r²SCAN predicts that Al₆Ga₄Sn (Immm) (wavelength: 633, thickness: 10) has a chroma C* of 0.00, a share of sunlight that a flat surface absorbs of 10 %, a transmittance of daylight through a film 10 nm thick of 8 %, a width of the hyperbolic range of photon energy of 0.00 eV, a contrast of the reflectance between polarisations at 633 nm of 4 points and a mean absorption of a small sphere in water from 400 to 700 nm of 3.0 μm² per μm³. GGA-PBE predicts that LuPbPd (P6̄2m) (wavelength: 633, thickness: 10) has a chroma C* of 4, a share of sunlight that a flat surface absorbs of 41 %, a transmittance of daylight through a film 10 nm thick of 24 %, a width of the hyperbolic range of photon energy of 0.00 eV and a contrast of the reflectance between polarisations at 633 nm of 6 points. GGA-PBE gives Ga₃SiSr (I4mm) (wavelength: 800, thickness: 10) a chroma C* of 3, a share of sunlight that a flat surface absorbs of 35 %, a transmittance of daylight through a film 10 nm thick of 14 %, a width of the hyperbolic range of photon energy of 0.00 eV and a contrast of the reflectance between polarisations at 800 nm of 13 points. GGA-PBEsol gives CInTh₃ (Pm3̄m) (wavelength: 485, thickness: 10) a chroma C* of 2, a share of sunlight that a flat surface absorbs of 37 %, a transmittance of daylight through a film 10 nm thick of 20 %, a width of the hyperbolic range of photon energy of 0.00 eV and a contrast of the reflectance between polarisations at 485 nm of 0 points. GGA-PBEsol predicts that Ba₂O₆PbTl (R3̄) (wavelength: 633, thickness: 200) has a chroma C* of 6, a share of sunlight that a flat surface absorbs of 72 %, a transmittance of daylight through a film 200 nm thick of 2 %, a width of the hyperbolic range of photon energy of 0.00 eV and a contrast of the reflectance between polarisations at 633 nm of 2 points.